DFT results

Calculations on the (102) surface of HoRuAsO in P4/nmm with DFT (r2SCAN) yield a work function of 4.18 eV.
With DFT (r2SCAN), we obtain for a tetragonal OsBeGe(113) slab in P4/nmm, #129 a work function of 4.80 eV.
With r2SCAN+rVV10, we obtain for an orthorhombic TaAsS(011) slab in Immm, #71 a work function of 5.12 eV.
With DFT (r2SCAN), we obtain for a hexagonal TiWC₂(101̄2) slab in P6₃/mmc, #194 a work function of 4.91 eV.
Calculations on a rhombohedral HfMnNi₄Ga₂(011̄5) slab in R3̄m, #166 with DFT (r2SCAN) yield a work function of 4.17 eV.
With DFT (r2SCAN), we obtain for a rhombohedral Ti₂WRe₅(011̄2) slab in R3̄m, #166 a work function of 3.81 eV.
Calculations on a hexagonal PtBe₄Al(101̄0) slab in P6₃mc, #186 with DFT (r2SCAN) yield a work function of 4.67 eV.
With DFT (r2SCAN), we obtain for a hexagonal PdPtSi(303̄2) slab in P6̄2m, #189 a work function of 4.93 eV.